DFT results

full-Heusler ScPd2Pb by r²SCAN-L → E_form -0.63 eV/atom
KPbF2Br [Cmcm, no. 63] by vdW-DF-cx (remark: doubtful: it includes the strain energy of another functional's geometry) → E_form -2.37 eV/atom
HfZrH4S4 [C2/m, no. 12] by BEEF-vdW → E_form -0.98 eV/atom
MgSc2GeO6 [R3] by PBEsol → E_form -2.88 eV/atom